Computed values

According to rev-vdW-DF2, Ta substituting for one Mo atom at a depth of 5.0 Å in Si-terminated tetragonal MoSi2(112) has a closest tantalum–molybdenum contact distance of 3.22 angstrom.